- hexagonal HfWC2 [P6_3/mmc, no. 194]: r2SCAN net magnetic moment 0.00 μB per atom
- Al0.625Ga0.375N/In0.125Ga0.875N on Al0.625Ga0.375N(0001): HSE06+SOC (remark: this method failed a lab check: barrier for holes) hole barrier from the first layer into the second -0.714 eV
- LiBr(100)/MgAs4(101) interface: r2SCAN+rVV10 work of separation 0.315 J/m², shortest distance across 2.66 Å, interface dipole -0.539 eV
- CoPt(001)/t-ZrO2(001) interface, fit 2: r2SCAN+rVV10 (remark: this method failed a lab check: work of separation) work of separation 1.95 J/m²